Simulation summary

formula & symmetry & method & result & observed \\
\hline
Pt4Au5P & P-3m1 & DFT (r2SCAN) & crystallographic density Dx 18.31 g/cc; decomposition energy ΔEd (compound minus competing phases) 140 meV atom⁻¹; energy of cohesion 4.34 eV/atom; Fermi-level density of states 0.42 per eV per atom & - \\
Hf4Mn7Nb2 & R-3m, No. 166 & DFT (r2SCAN) & crystallographic density Dx 9.97 g/cc; decomposition energy ΔEd (compound minus competing phases) 34 meV atom⁻¹; energy of cohesion 4.81 eV/atom; Fermi-level density of states 0.65 per eV per atom & - \\
B2GaPt2 & Pmmn, No. 59 & DFT (r2SCAN) & crystallographic density Dx 12.86 g/cc; decomposition energy ΔEd (compound minus competing phases) 278 meV atom⁻¹; energy of cohesion 5.41 eV/atom; Fermi-level density of states 0.29 per eV per atom & - \\
MoSbS4 & P63/mmc & r2SCAN+rVV10 & crystallographic density Dx 4.65 g/cc; decomposition energy ΔEd (compound minus competing phases) 212 meV atom⁻¹; energy of cohesion 3.93 eV/atom; Fermi-level density of states 0.20 per eV per atom & - \\
Ba2O3Sn & P2_1/c, No. 14 & DFT (r2SCAN) & crystallographic density Dx 5.77 g/cc; decomposition energy ΔEd (compound minus competing phases) 65 meV atom⁻¹; energy of cohesion 5.03 eV/atom & - \\
CoHO2 & Pnma, No. 62 & r2SCAN+rVV10 & crystallographic density Dx 5.36 g/cc; decomposition energy ΔEd (compound minus competing phases) -35 meV atom⁻¹; energy of cohesion 4.56 eV/atom & CoHO2 (R-3m): density 4.6 g/cm³ \\
Ti2Pt3Ag & P4/mmm & DFT (r2SCAN) & crystallographic density Dx 13.79 g/cc; decomposition energy ΔEd (compound minus competing phases) 109 meV atom⁻¹; energy of cohesion 5.62 eV/atom; Fermi-level density of states 0.62 per eV per atom & - \\
Cr2Co4P3 & P-6 & DFT (r2SCAN) & crystallographic density Dx 7.14 g/cc; energy of cohesion 4.51 eV/atom; Fermi-level density of states 0.313 per eV per atom & - \\